DFT results

| Crystal | Functional | Remark | ion-clamped dielectric constant | Static dielectric constant ε0 |
|---|---|---|---|---|
| amorphous Nb40Hf30La20Ti10 oxide | r2SCAN+rVV10 | a learned potential made the glass | 4.53 | 23.2 |
| a-BCNH (atomic ratio B:C:N:H = 37:27:31:5, 2.925 g/cm3) | r2SCAN+rVV10 | a learned potential made the glass; the glass is under strong stress | 6.31 | 9.76 |
| a-La0.51Ti0.49Ox | r2SCAN+rVV10 | a learned potential made the glass | 4.54 | 25.0 |
| a-Ga0.7Ge0.3Ox | r2SCAN+rVV10 | a learned potential made the glass | 3.39 | 10.7 |